Calculations on P-3m1 Sc2C(01-11) on a P63mc CdS(10-10) substrate with r²SCAN+rVV10 yield a shortest interfacial contact distance of 2.37 Å and an interface dipole barrier of -1.32 eV.